{"formula": "Cd2SrCO", "sg": "P3m1", "xc": "PBE", "density of states within about 0.2 eV of the Fermi level [states/eV per atom]": 0.188}
{"formula": "ZnPbI4", "sg": "P3m1", "xc": "GLLB-SC", "mean electron effective mass [electron masses]": 0.49}